Simulation summary

Calculations on Cu₇Ag (#225) with DFT (r2SCAN) yield a computed bandgap of 0.00 eV. Calculations on Ni₉MnTi₆O₂₄ (#146) with r2SCANh yield a computed bandgap of 1.96 eV. With hybrid DFT (HSE06), we obtain for PbZrS₃ (#62) a computed bandgap of 1.46 eV. Calculations on Ba₃TeO₆ (barium orthotellurate) (#88) with r2SCAN+rVV10 yield a computed bandgap of 4.14 eV. With GW (G₀W₀@HSE06), we obtain for beta-As2Te3 (R-3m) (start: HSE06) a computed bandgap of 0.34 eV. When As2Te3 (monoclinic, C2/m) is measured, the band gap is 1.0 eV (0 K). Calculations on CdIn2SiP4 (I-42m) with DD-RSH-CAM with spin-orbit coupling yield a computed bandgap of 2.08 eV. Calculations on Ti₆PtPb (#200) with DFT (PBEsol) yield a computed bandgap of 0.00 eV. With G0W0 with spin-orbit coupling, we obtain for ZnTeO4 (Cmmm) a computed bandgap of 2.61 eV. Calculations on (C₂H₆)(CH₄)(HCl)₂(PBrF₂) (#1) with hybrid DFT (HSE06) yield a computed bandgap of 6.25 eV. Calculations on TaO2Br (P4/mmm) with DD-RSH-CAM with spin-orbit coupling yield a computed bandgap of 4.09 eV. Calculations on Mg₃CdTe₈ (#148) with HSEsol yield a computed bandgap of 1.39 eV. With hybrid DFT (HSE06), we obtain for Hf2ZrO3N2 (Cmcm) a computed bandgap of 4.43 eV. Calculations on Mg2HfB6 (Cmmm) with DFT (r2SCAN) yield a computed bandgap of 0.00 eV. Calculations on CdZnS4 (P21/c) with DFT (r2SCAN) yield a computed bandgap of 1.72 eV. With r2SCAN+rVV10, we obtain for TmCuZnS₃ (#160) (remark: 4f levels left out) a computed bandgap of 1.23 eV. With DFT (r2SCAN), we obtain for Sc8Hf3TaN12 (C2) a computed bandgap of 0.00 eV. With DD-RSH-CAM with spin-orbit coupling, we obtain for SrMg5P4 (P-3m1) a computed bandgap of 2.09 eV. Calculations on molybdenum trioxide-II with hybrid DFT (HSE06) yield a computed bandgap of 3.29 eV. Experimentally, MoO3 (α, orthorhombic) has a band gap of 3.0 eV (bulk, approximate value). With hybrid DFT (HSE06), we obtain for CsSnBi (#36) a computed bandgap of 0.91 eV. With r2SCAN+rVV10, we obtain for IrGa2 (Fm-3m) a computed bandgap of 0.00 eV. Calculations on Mg3Sb2 (I41/acd) with DFT (r2SCAN) yield a computed bandgap of 1.57 eV. Experiment gives Mg3Sb2 (hexagonal, P-3m1) a band gap of 0.82 eV. Calculations on NaLiCa₄Sb₂O₂ (#123) with hybrid DFT (HSE06) yield a computed bandgap of 1.18 eV. With DFT (r2SCAN), we obtain for Li₂Cu₄GeSi (#123) a computed bandgap of 0.00 eV. With DFT (r2SCAN), we obtain for Hf₄Nb₂O₁₃ (#46) a computed bandgap of 2.52 eV.